formula & system & theory & remark & result \\
\hline
amorphous HfO$_{2}$ with 6.7×10¹⁴ OH/cm² & reaction HfCl4 → HfCl3* + Cl* at a full inhibitor layer of benzoic acid (bound by PhCOOH + OH* → C7H5O2* + H2O; 5.0 per nm²), 1.19 nm² cell & r²SCAN+rVV10 & one patch of a glass that a learned potential made & q$_{B}$(reacting O, TS) from Bader charge analysis -1.37 e; q$_{B}$(reacting Cl, TS) from Bader charge analysis -0.68 e \\
a-SiO$_{2}$ in the dried state (surface concentration of free OH: 1.4/nm²) with Si sites that are strained and exposed & reaction Ru(EtCp)2 → RuC14H17* + H* (Ru(EtCp)2 = bis(ethylcyclopentadienyl)ruthenium) at a full inhibitor layer of (dimethylamino)trimethylsilane (bound by SiMe3(NMe2) → SiC3H9* + C2H6N*; 0.7 per nm²), 1.45 nm² cell & r²SCAN+rVV10 & an unconfirmed saddle; one patch of a glass that a learned potential made; the slab has a lower form & q$_{B}$(reacting O, TS) from Bader charge analysis -1.56 e; q$_{B}$(reacting Si, TS) from Bader charge analysis 3.28 e; q$_{B}$(reacting C, TS) from Bader charge analysis -0.76 e; q$_{B}$(reacting H, TS) from Bader charge analysis 0.41 e \\
amorphous Al2O3 with 7.2 OH per nm² & reaction O-H* + MoCl5 → O-MoCl4* + HCl at a full inhibitor layer of 1,2-ethanedithiol (bound by ethanedithiol + OH* → C2H5S2* + H2O; 2.7 per nm²), 1.11 nm² cell & r²SCAN+rVV10 & an unconfirmed saddle; one patch of a glass that a learned potential made; the slab has a lower form & q$_{B}$(reacting O, TS) from Bader charge analysis -1.29 e; q$_{B}$(reacting H, TS) from Bader charge analysis 0.48 e; q$_{B}$(reacting Mo, TS) from Bader charge analysis 2.19 e; q$_{B}$(reacting Cl, TS) from Bader charge analysis -0.47 e \\